## VMo2Co9 (P-3m1)
WC results
remark: doubtful: it includes the strain energy of another functional's geometry
mixing energy relative to VCo3 and MoCo3 in the Pm-3m structure: -1.014 meV per atom